DFT results

Crystal	Space group	System	Functional	Density of states within about 0.2 eV of the Fermi energy [states/eV per atom]	Average v_F [10⁵ m/s]
tetragonal ZnTaNi₂	#123	with the lattice vectors of MgTaNi₂	LDA (VWN)	0.835	3.127